Formula & Symmetry & System & Functional & Remark & Result \\
\hline
HCO(ads) on C$_2$H$_5$-precovered Ru(10-15) with a C$_2$H$_5$ areal density of 5.9 × 10^14 cm⁻² & - & surface cell area 1.35 nm² & rev-vdW-DF2 & this method missed its lab check on clean surfaces; the layer rearranges into a higher form than its reference, and a lower one may exist; the layer has a lower arrangement that the search missed; the search may have missed a lower arrangement of the layer & formation energy (against CH4(g), H2O(g) and H2(g)) 1.18 eV; change in adsorption energy from the clean surface (positive if weaker) 0.54 eV \\
amorphous In-Ga-Zn oxide (In:Ga:Zn = 1:3:6) & - & O atom (bonded to 1 Ga and 2 Zn; 3.50 Å from the defect) at an O vacancy (charge +2; the missing O was bonded to 1 Ga and 3 Zn; nearest metals Zn at 2.0 Å, Zn at 2.5 Å, Zn at 2.8 Å, Zn at 2.8 Å and Ga at 3.0 Å) & LAK on r2SCAN geometries & such values missed their lab check; a learned potential made the glass; includes a lasting rearrangement of the glass & quadrupole coupling C_Q of ¹⁷O 5.51 MHz \\
BCl$_3$ adsorbed on the clean Ni(100) surface & - & adsorbed without dissociation, 1.04/nm² & r2SCAN+rVV10 & at best metastable, as a reacted form is lower in r2SCAN+rVV10 & deformation energy of the surface 0.19 eV; deformation energy of the adsorbate 1.78 eV; interaction energy of the deformed adsorbate and surface -3.94 eV; nonlocal dispersion term of the adsorption energy -0.51 eV; zero-point energy change on adsorption -0.02 eV; highest harmonic wavenumber of the adsorbate 610 cm-1 \\
a-InGaZnO$_4$ (cooling rate 3 K/ps) & - & O atom (bonded to 3 In and 1 Zn; 3.06 Å from the defect) at interstitial H (charge +1; as a hydroxyl; nearest metals Ga at 2.5 Å, In at 2.7 Å, Ga at 2.9 Å, In at 3.1 Å and Zn at 3.1 Å) & r²SCAN & such values missed their lab check; a learned potential made the glass & quadrupole coupling C_Q of ¹⁷O -2.29 MHz; field-gradient asymmetry η 0.35 \\
amorphous gallium-zinc oxide (1:2 Ga:Zn) & - & Zn atom (neighbours O at 1.92, 1.96 and 2.31 Å; H at 1.62 Å; nearest metal Zn at 2.92 Å; 1.62 Å from the defect) at an O vacancy holding one H (charge -1; as H on metal; the missing O was bonded to 4 Zn; nearest metals Zn at 1.8 Å, Zn at 1.8 Å, Zn at 2.0 Å, Zn at 2.2 Å and Ga at 3.1 Å) & r²SCAN & such values missed their lab check; a learned potential made the glass; it may ionize in a larger cell; metals trap two of the electrons, and in HSE06 such forms are almost never as stable as charge +1 & quadrupole coupling C_Q of ⁶⁷Zn 36.1 MHz; field-gradient asymmetry η 0.63 \\
hydroxylated wurtzite ZnO(0001), with 5.6 bridging OH per nm² & - & surface Zn atom (bonded to 3 O, and to Cl of the adsorbate; 1.3 Å below the adsorbate-free surface's top heavy atom) beside reacted SiH2Cl2 (split into ClH2Si (on O) and Cl (on Zn)), coverage 0.92 per nm² & HSE06 ΔSCF on r2SCAN+rVV10 geometries & its lab check passed, but had no case like this; the slab has an unscreened polarization field; the slab's own field lowers the top's lines by roughly 0.2 eV against the substrate's; other products may be lower & core-level Zn 2p3/2 binding-energy shift (relative to the substrate's own line) 0.36 eV \\
MgSiO$_3$ glass & - & reaction Si-O + HBr → Si-Br + H-O of one molecule with one Si-O bond, at one 1.64 Å bond picked for a low transition state, with the attacked Si bonded to 4 O, and the leaving O to 2 Si and 1 Mg at angles of 124° and 130° to the bond, with the molecule beside it, before it reacts & r2SCAN+rVV10 & a learned potential made the glass; other bonds change too & Bader charge of the attacked Si 3.24 e; Bader charge of the leaving O -1.67 e; Bader charge of the molecule's Br -0.63 e; Bader charge of the transferred H 0.55 e \\
one H2S molecule on free-standing graphene with a ten-atom hole (two fused rings) whose 8 rim atoms each carry one H & - & at the transition state for passing through & r2SCAN+rVV10 & a lower path may be missing & distance of its centre of mass from the sheet's mid-plane 0.10 Å; lateral distance of its centre of mass from the defect's centre 0.06 Å; acute angle between the line from the molecule's S to the mean of its H and the sheet's normal 59 degrees; Bader charge of the molecule 0.04 e; shortest distance from the molecule's H to the sheet's H 2.11 Å; shortest distance from the molecule's S to the sheet's H 2.55 Å \\
orthorhombic Rh$_2$Si (rhodium silicide) & Pnma & structure type Co$_2$Si, lattice parameters b < a < c, [001] tensile test under uniaxial stress conditions & r²SCAN & - & lowest phonon frequency (over a small supercell's wavevectors without the translations, negative if imaginary, at 10% tensile strain) 2.52 THz \\
the transition state of the gas-phase protolysis GeCl4 + PH3 → GeCl3PH2 + HCl & - & singlet path & ωB97X-D3(BJ) & - & H-Cl distance (forming bond) 1.82 Å; H-Cl Mayer bond order (forming bond) 0.26 \\
a-SiC:H with 42 at.% H (modeled as Si$_{40}$C$_{44}$H$_{60}$) & - & reaction Si-H + CH3OH → Si-OCH3 + H2 of one molecule with one Si-H bond, one 1.48 Å bond chosen as representative, whose attacked Si has 1 H, 1 C and 2 Si neighbours and whose leaving H has 1 Si & r2SCAN+rVV10 & this method missed its lab check on reaction energies; the glass is a bond-switching model & reaction energy (from the free gas and the empty glass, with the by-product removed to the gas, negative if favourable) 0.25 eV \\
formation of [Pt(NH$_2$OH)$_2$(H$_2$O)$_2$]²⁺ from [Pt(NH$_2$OH)(H$_2$O)$_3$]²⁺ and NH$_2$OH in aqueous solution with release of H$_2$O & - & ligand, in any protonation state: hydroxylamine & ωB97M-V/C-PCM//B3LYP-D4 with no outer waters & the same calculation in ωB97M-V/SMD missed its lab check & log10 of the binding constant at 25 °C 13.0 \\
β-Si3N4 & P63/m & interstitial Ag, charge -2, spin 1/2, about Cs symmetry, nucleus: Ag with 6 N at 2.55 to 2.89 Å and 5 Si at 2.63 to 2.92 Å, part of the defect, 2.7 Å from the atom with the most spin & r2SCAN on HSE06 geometries & transition-metal guests' couplings missed their lab check; this charge is never the stable one & axial ¹⁰⁷Ag hyperfine coupling b (A∥ = a + 2b) 2.97 MHz \\
cubic OsAl intermetallic & Pm-3m & cobalt diffusion by exchange with a vacancy, substitutional on the Al site, paired with V_Al & RPBE on r2SCAN geometries & - & magnetic moment of Co (at the transition state) 1.14 μB \\
amorphous gallium-zinc oxide (2:1 Ga:Zn) & - & O atom (bonded to 2 Ga and 2 Zn; 2.92 Å from the defect) at an O vacancy (charge 0; the missing O was bonded to 2 Ga and 1 Zn; nearest metals Ga at 1.4 Å, Ga at 1.7 Å, Zn at 2.1 Å, Ga at 3.5 Å and Ga at 3.8 Å) & HSE06 on r2SCAN geometries & such values missed their lab check; a learned potential made the glass; the sign means little, as η is near 1 & quadrupole coupling C_Q of ¹⁷O 3.11 MHz \\
amorphous indium-zinc oxide (1:3 In:Zn) & - & O atom (bonded to 3 In and 1 Zn; 3.96 Å from the defect) at interstitial H (charge +1; as a hydroxyl; nearest metals Zn at 2.3 Å, Zn at 2.4 Å, In at 2.7 Å, Zn at 2.9 Å and Zn at 3.2 Å) & r²SCAN & not checked against measurements; a learned potential made the glass; includes a lasting rearrangement of the glass; without the cell's charged background, about 0.2 eV higher per unit of positive charge; with the core hole its sign may differ & initial-state O 1s binding-energy shift (relative to its element's mean in the defect-free film) -0.15 eV; initial-state O 1s binding-energy shift (relative to the same atom without the defect) -0.17 eV \\
clean (001) face of TiSi$_2$ in the C54 structure & - & C atom (bonded to H and 2 C, and to Ti of the surface; one of 4 alike) of intact adsorbed HfCp(NMe2)3, surface concentration Γ = 0.64 nm⁻² & r2SCAN+rVV10 & the thin slab distorts; the surface is metastable, as it has a lower form; partly dissociated, with a bond stretched by over 18%; at best metastable, as a reacted form is lower & bond length C-H 1.08 Å; shortest bond length C-C 1.40 Å; longest bond length C-C 1.42 Å; bond length C-Ti (to the surface) 2.45 Å; height above the adsorbate-free surface's top heavy atom 2.6 Å \\
hydroxylated hexagonal La2O3(0001), with 10.0 OH per nm² & - & Cl atom (bonded to 2 La of the surface; accepting 2 H bonds from O) of reacted HCl (split into Cl (on La) and H (on O)), coverage 0.83 per nm² & r2SCAN ΔSCF on r2SCAN+rVV10 geometries & not checked against measurements; one of several forms of this termination; the surface is metastable, as it has a lower form; other products may be lower; a little less sure, as it converged slowly & core-level Cl 2p3/2 binding-energy shift (relative to Cl bonded to H in gaseous HCl) -5.68 eV; final-state (screening) part of the Cl 2p3/2 shift (relative to Cl bonded to H in gaseous HCl) -2.59 eV \\
OH-terminated α-quartz SiO$_2$(0001) (geminal silanols, 9.7 OH/nm²) & - & etch step (*O)2SiF2 + HCl(g) + NH3(g) → (*O)SiClF2 + *OH + NH3(g) (HCl breaking the Si-O back bond, with NH3 as the proton's relay), 1.44 nm² surface cell & HSE06-D3(BJ)//r2SCAN+rVV10 & not checked against measurements; a better way to the gas may need less & desorption energy of the gaseous product 0.53 eV \\
conversion of aqueous [Ce(H$_2$PO$_4$)(H$_2$O)$_7$]²⁺ to [Ce(H$_2$PO$_4$)$_2$(H$_2$O)$_6$]⁺ by uptake of H$_2$PO$_4$⁻ and loss of H$_2$O & - & ligand, in any protonation state: phosphate & r2SCAN-D4/SMD//B3LYP-D4 with 12 explicit outer waters & the same calculation in ωB97M-V/SMD missed its lab check; the method's mean absolute error on like measurements is 2.9 log units; Ce's f orbital was held fixed, which can move it by several kJ/mol & log10 of the binding constant at 25 °C 4.6 \\
etch reaction of Ge(GeH$_3$)$_3$-GeH$_3$ with NH$_4$⁺/HF$_2$⁻ (germanium cluster model, Ge-Ge bond breaking, aqueous) & - & microsolvated by 3 additional H2O, c(preassociated etchant) = 1 mol/L, direct path without an adduct & LC-ωPBE-D3(BJ)/SMD//B3LYP-D4 & this method missed its lab check; ωB97M-V's barriers for Ge and SiGe are far above those from measured etch rates & Gibbs energy barrier at 25 °C (largest rise from the reactants or any minimum reached first) 184.7 kJ/mol; log10 of the Eyring rate per bond in s⁻¹ (25 °C, 1 mol/L of preassociated etchant) -19.6 \\
normal As-As bond close to the interface between Al$_2$O$_3$ and the As-terminated In$_{0.5}$Ga$_{0.5}$As(001) surface & - & 1.2 Å into the In0.5Ga0.5As from interface 1, the upper As-terminated (001) face of In0.5Ga0.5As against Al2O3, total charge 0, reaction: among the atoms of As-As + HCl, a step that breaks As-As and As-H and forms As-As and As-H & RPBE & one path at one site in one model; not checked against measurements & energy of the initial state relative to the neutral site alone and HCl in the gas 0.11 eV; energy of the final state relative to the neutral site alone and HCl in the gas -0.62 eV \\
an extra Zn atom in amorphous ZrB2 & - & relaxed from the largest voids, mean over sites & RPBE on r2SCAN geometries & not checked against measurements; a learned potential made the glass & solution energy (against bulk Zn) 0.71 eV \\
4H-SiC & P6$_3$mc & complex formed by substitutional boron on the carbon site and substitutional chlorine on the carbon site, 4H polytype, charge +1, spin 1/2, on the hexagonal site of C and the quasi-cubic site of C, about Cs symmetry, nucleus: Si with 4 C at 1.88 to 1.91 Å and 1 Si at 2.61 Å, 2.61 Å from the atom with the most spin & HSE06 & rough, as it's sensitive to the k-mesh; the isotropic part lacks core polarization & principal ²⁹Si hyperfine value (smallest in size) -12.7 MHz; principal ²⁹Si hyperfine value (middle in size) -12.8 MHz; principal ²⁹Si hyperfine value (largest in size) -16.0 MHz \\